Simulation summary

Ni5Ba6O15 (space group No. 155), temperature: 300 / Boltzmann equation in r2SCAN+U / mean width of the phonons, as a share of their frequency, in r2SCAN+U at 300 K: 6.4 % / share of the lattice thermal conductivity that is tunnelling between modes at 300 K by the Boltzmann equation in r2SCAN+U: 22.90 %
Pt2FeKO6 (space group No. 162), temperature: 300 / Boltzmann equation in r2SCAN+U / mean width of the phonons, as a share of their frequency, in r2SCAN+U at 300 K: 2.1 % / share of the lattice thermal conductivity that is tunnelling between modes at 300 K by the Boltzmann equation in r2SCAN+U: 3.91 %
CaV2O5 (space group Pmmn), temperature: 300 / Boltzmann equation in r2SCAN+U / mean width of the phonons, as a share of their frequency, in r2SCAN+U at 300 K: 1.6 % / share of the lattice thermal conductivity that is tunnelling between modes at 300 K by the Boltzmann equation in r2SCAN+U: 4.74 %
Tm9Cr3Sb4O28 (space group P2), temperature: 300 / Boltzmann equation in r2SCAN+U / mean width of the phonons, as a share of their frequency, in r2SCAN+U at 300 K: 4.5 % / share of the lattice thermal conductivity that is tunnelling between modes at 300 K by the Boltzmann equation in r2SCAN+U: 44.50 %
KMn2FeO6 (space group Cmcm), temperature: 300 / Boltzmann equation in r2SCAN+U / mean width of the phonons, as a share of their frequency, in r2SCAN+U at 300 K: 1.3 % / share of the lattice thermal conductivity that is tunnelling between modes at 300 K by the Boltzmann equation in r2SCAN+U: 3.03 %
TlTiO5As (space group No. 33), temperature: 300 / Boltzmann equation in r2SCAN+U / mean width of the phonons, as a share of their frequency, in r2SCAN+U at 300 K: 3.9 % / share of the lattice thermal conductivity that is tunnelling between modes in r2SCAN+U at 300 K: 64 %
Nd3Ni2TaO9 (space group P21/c), temperature: 300 / Boltzmann equation in r2SCAN+U / mean width of the phonons, as a share of their frequency, in r2SCAN+U at 300 K: 2.4 % / share of the lattice thermal conductivity that is tunnelling between modes at 300 K by the Boltzmann equation in r2SCAN+U: 20.93 %
V4CaO9 (space group No. 85), temperature: 300 / Boltzmann equation in r2SCAN+U / mean width of the phonons, as a share of their frequency, in r2SCAN+U at 300 K: 1.1 % / share of the lattice thermal conductivity that is tunnelling between modes at 300 K by the Boltzmann equation in r2SCAN+U: 5.55 %
CaMo2O4 (space group Pnma), temperature: 300 / Boltzmann equation in r2SCAN+U / mean width of the phonons, as a share of their frequency, in r2SCAN+U at 300 K: 1.1 % / share of the lattice thermal conductivity that is tunnelling between modes at 300 K by the Boltzmann equation in r2SCAN+U: 4.58 %
CsTlNi2Cr3O12 (space group P213), temperature: 300 / Boltzmann equation in r2SCAN+U / mean width of the phonons, as a share of their frequency, in r2SCAN+U at 300 K: 9.7 %
Mo2Cu3O9 (space group No. 62), temperature: 300 / Boltzmann equation in r2SCAN+U / mean width of the phonons, as a share of their frequency, in r2SCAN+U at 300 K: 13.2 %
Mg15Ni14O32 (space group R32), temperature: 300 / Boltzmann equation in r2SCAN+U / mean width of the phonons, as a share of their frequency, in r2SCAN+U at 300 K: 1.3 % / share of the lattice thermal conductivity that is tunnelling between modes in r2SCAN+U at 300 K: 11 %
Mo2ZnF8 (space group No. 2), temperature: 300 / Boltzmann equation in r2SCAN+U / mean width of the phonons, as a share of their frequency, in r2SCAN+U at 300 K: 3.6 % / share of the lattice thermal conductivity that is tunnelling between modes at 300 K by the Boltzmann equation in r2SCAN+U: 10.62 %
VOF (space group No. 11), temperature: 300 / Boltzmann equation in r2SCAN+U / mean width of the phonons, as a share of their frequency, in r2SCAN+U at 300 K: 1.0 % / share of the lattice thermal conductivity that is tunnelling between modes at 300 K by the Boltzmann equation in r2SCAN+U: 3.85 %
cubic W2HfO8, temperature: 300 / Boltzmann equation in r2SCAN+U / mean width of the phonons, as a share of their frequency, in r2SCAN+U at 300 K: 10.3 %
VCr2RaO6 (space group No. 36), temperature: 300 / Boltzmann equation in r2SCAN+U / mean width of the phonons, as a share of their frequency, in r2SCAN+U at 300 K: 1.3 % / share of the lattice thermal conductivity that is tunnelling between modes at 300 K by the Boltzmann equation in r2SCAN+U: 4.01 %
Ni2Er3Sb3O14 (space group No. 5), temperature: 300 / Boltzmann equation in r2SCAN+U / mean width of the phonons, as a share of their frequency, in r2SCAN+U at 300 K: 4.1 % / share of the lattice thermal conductivity that is tunnelling between modes at 300 K by the Boltzmann equation in r2SCAN+U: 22.49 %
TiAlTlSiO6 (space group No. 88), temperature: 300 / Boltzmann equation in r2SCAN+U / mean width of the phonons, as a share of their frequency, in r2SCAN+U at 300 K: 11.1 %
W2V2BiTbO12 (space group No. 4), temperature: 300 / Boltzmann equation in r2SCAN+U / mean width of the phonons, as a share of their frequency, in r2SCAN+U at 300 K: 2.1 % / share of the lattice thermal conductivity that is tunnelling between modes at 300 K by the Boltzmann equation in r2SCAN+U: 17.92 %
WAlO4 (space group No. 65), temperature: 300 / Boltzmann equation in r2SCAN+U / mean width of the phonons, as a share of their frequency, in r2SCAN+U at 300 K: 3.4 % / share of the lattice thermal conductivity that is tunnelling between modes at 300 K by the Boltzmann equation in r2SCAN+U: 1.88 %
HfNiLi2O4 (space group No. 13), temperature: 300 / Boltzmann equation in r2SCAN+U / mean width of the phonons, as a share of their frequency, in r2SCAN+U at 300 K: 8.1 %
Cu2La2O5 (space group No. 62), temperature: 300 / Boltzmann equation in r2SCAN+U / mean width of the phonons, as a share of their frequency, in r2SCAN+U at 300 K: 12.5 %
VF2 (space group Pmn21), temperature: 300 / Boltzmann equation in r2SCAN+U / mean width of the phonons, as a share of their frequency, in r2SCAN+U at 300 K: 1.4 % / share of the lattice thermal conductivity that is tunnelling between modes at 300 K by the Boltzmann equation in r2SCAN+U: 6.00 %
VMgO2 (space group No. 123), temperature: 300 / Boltzmann equation in r2SCAN+U / mean width of the phonons, as a share of their frequency, in r2SCAN+U at 300 K: 0.8 % / share of the lattice thermal conductivity that is tunnelling between modes at 300 K by the Boltzmann equation in r2SCAN+U: 1.51 %
NiY2GeO6 (space group No. 14), temperature: 300 / Boltzmann equation in r2SCAN+U / mean width of the phonons, as a share of their frequency, in r2SCAN+U at 300 K: 1.9 % / share of the lattice thermal conductivity that is tunnelling between modes at 300 K by the Boltzmann equation in r2SCAN+U: 6.80 %
CuSO4 (space group Pnma), temperature: 300 / Boltzmann equation in r2SCAN+U / mean width of the phonons, as a share of their frequency, in r2SCAN+U at 300 K: 3.3 % / share of the lattice thermal conductivity that is tunnelling between modes at 300 K by the Boltzmann equation in r2SCAN+U: 18.28 %
Na2VO3 (space group Cmc21), temperature: 300 / Boltzmann equation in r2SCAN+U / mean width of the phonons, as a share of their frequency, in r2SCAN+U at 300 K: 3.4 % / share of the lattice thermal conductivity that is tunnelling between modes at 300 K by the Boltzmann equation in r2SCAN+U: 14.01 %
Fe8O9 (space group P-1) / Boltzmann equation in r2SCAN+U / mean width of the phonons, as a share of their frequency, in r2SCAN+U at 300 K: 3.7 %
V3Ni2Pb2AgO12 (space group No. 142), temperature: 300 / Boltzmann equation in r2SCAN+U / mean width of the phonons, as a share of their frequency, in r2SCAN+U at 300 K: 4.2 % / share of the lattice thermal conductivity that is tunnelling between modes in r2SCAN+U at 300 K: 50 %
Sm7Mo7O30 (space group R-3), temperature: 300 / Boltzmann equation in r2SCAN+U / mean width of the phonons, as a share of their frequency, in r2SCAN+U at 300 K: 3.2 % / share of the lattice thermal conductivity that is tunnelling between modes at 300 K by the Boltzmann equation in r2SCAN+U: 35.52 %
Pb2NiWO6 (space group Pnma), temperature: 300 / Boltzmann equation in r2SCAN+U / mean width of the phonons, as a share of their frequency, in r2SCAN+U at 300 K: 7.2 % / share of the lattice thermal conductivity that is tunnelling between modes in r2SCAN+U at 300 K: 45 %
Sm2VO5 (space group Pnma), temperature: 300 / Boltzmann equation in r2SCAN+U / mean width of the phonons, as a share of their frequency, in r2SCAN+U at 300 K: 1.8 % / share of the lattice thermal conductivity that is tunnelling between modes at 300 K by the Boltzmann equation in r2SCAN+U: 6.01 %